At the rev-vdW-DF2 level, the band of the O-H stretch of weakly hydrogen-bonded OH bonded to two Zn (one mode per cell) at the reacting site before the step O-H* + O-SiH3* → (O)2SiH2* + H2 (earlier: SiH3(NiPr2) binds at O-H and loses NiPr2 as HNiPr2) on amorphous InGaZnO₄ slab bearing 6.9 OH per square nanometer of surface (1.2 nm² supercell) (remark: not checked against measurements; one small patch, and a learned potential made the glass) shows an infrared intensity (per cell, field normal to the surface) of 17 km/mol. At the DFT (PBEsol) level, the band of the symmetric C-H stretch of CH3 bonded to N (6 modes per cell) at the reacting site after the step Zn-O-H* + Hf(NMe2)4 → Zn-O-Hf(NMe2)3* + HNMe2 (earlier: ZnMe2 binds at O-H and loses Me as CH4, then H2O replaces the grafted group's Me with OH, releasing CH4) on α-cristobalite SiO2(101) with 4.9 single silanols per nm² (1.6 nm² cell) (remark: not checked against measurements; the product may have lower forms; rough, from few k-points) shows an infrared intensity (per cell, summed over both in-plane directions) of 390 km/mol. According to r2SCAN+rVV10, the band of the rock of NH2 bonded to Si (2 modes per cell) at the reacting site after the step N-H* + SiMe3(NMe2) → N-SiMe3* + HNMe2 on NH₂/H-terminated Si(100)-(2×1) (one of each per dimer, all NH₂ on the same side of the dimer row) (1.2 nm² supercell) (remark: not checked against measurements; the product may have lower forms) has an infrared intensity (per cell, field normal to the surface) of 0.4 km/mol. According to DFT (PBEsol), the band of the O-H stretch of weakly hydrogen-bonded OH bonded to two Al (one mode per cell) at the reacting site after the step O-H* + SiPh(OMe)3 → O-SiPh(OMe)2* + MeOH on hydroxylated α-Al₂O₃(0001) (15.3 bridging OH/nm²) (1.4 nm² supercell) (remark: not checked against measurements; the product may have lower forms) has an infrared intensity (per cell, field normal to the surface) of 110 km/mol. At the rev-vdW-DF2 level, the band of the antisymmetric deformation of CH3 bonded to three Ru (2 modes per cell) at the reacting site after the step GaMe3 → GaMe2* + Me* on pristine Ru(0001) (1.0 nm² supercell) (remark: not checked against measurements; the product may have lower forms) shows an infrared intensity (per cell, field normal to the surface) of 0.0 km/mol. According to r2SCAN+rVV10, the band of the antisymmetric deformation of CH3 bonded to N (mixed with the antisymmetric deformation of CH3 bonded to C; 2 modes per cell) at the reacting site after the step N-Hf(NH2)(NEtMe)2* + NH3 → N-Hf(NH2)2(NEtMe)* + HNEtMe (earlier: Hf(NEtMe)4 binds at N-H and loses NEtMe as HNEtMe, then NH3 replaces the grafted group's NEtMe with NH2, releasing HNEtMe) on β-Si₃N₄(0001) functionalized with NH₂ at 6.0/nm² and NH at 6.0/nm² (1.5 nm² supercell) (remark: not checked against measurements; the product may have lower forms) has an infrared intensity (per cell, field normal to the surface) of 1.2 km/mol.